First-principles data

- hydroxylated monoclinic HfO2(001) surface (7.6 bridging OH/nm²), surface Hf atom (bonded to 5 O, and to F of the adsorbate; 1.2 Å below the adsorbate-free surface's top heavy atom) beside reacted MoF6 (split into F5MoO (with O from the slab, on Hf) and F (on Hf)), coverage 0.95 per nm²: r2SCAN ΔSCF on r2SCAN+rVV10 geometries (remark: its lab check passed, but had no case like this; its calibration, in a metal, may not carry over; other products may be lower; less sure for a transition metal in a compound) Hf 4f7/2 binding energy (referenced to the vacuum level of the adsorbate-free surface, calibrated to one measured line) 22.03 eV